DFT results

## Al₃TiLa₂O₉ (space group Cmmm, no. 65)
GGA-PBE results
DOS near EF (about ±0.4 eV): 0.167 states/eV per atom
spin polarization near EF: 99.79 %
largest on-site spin moment: 0.966 μ_B

## Ti₂NiCoO₆ (space group R3, no. 146), +3.6% uniaxial strain along [0001], other dimensions held
GGA-PBEsol results
remark: not the ground state
net magnetic moment μ: 0.5 μ_B/atom